Crystal, Space group, System, Method, Remark, "b(⁹¹Zr) (axial hf coupling, A∥ = a + 2b) [MHz]"
monoclinic zirconium oxide, No. 14, "complex of Zr-site Si and Zr-site Ge, charge +1, spin 1/2, about C1 symmetry, nucleus: Zr with 7 O at 2.04 to 2.29 Å, 2.19 Å from the atom with the most spin", HSE06 hybrid DFT, the isotropic part lacks core polarization, -0.95